A surface In atom (bonded to 5 O, and to F of the adsorbate; 1.2 Å below the adsorbate-free surface's top heavy atom; one of 4 alike) beside reacted ClF3 (split into ClF2 (on In and O) and F (on In)) on bare bixbyite In2O3(111) (coverage 0.56 per nm²) was studied in r2SCAN ΔSCF on r2SCAN+rVV10 geometries (remark: its lab check passed, but had no case like this; its calibration, in a metal, may not carry over; other products may be lower), where its In 3d5/2 BE (vs. E_vac of the adsorbate-free surface, one-point calibration to experiment) equals 449.48 eV.